First-principles data

compound  functional  relative energy vs. the Fd3̄m polymorph [meV/atom]
argutite (germanium(IV) oxide)  MACE-MPA-0 (machine-learned potential)  -98.04